tetragonal lithium silver zinc bromide LiAgZnBr4 [I-4, No. 82]
functional: r²SCANh
formation energy referenced to the I-4 phases of Ag2ZnBr4 and Li2ZnBr4: 2.729 meV/atom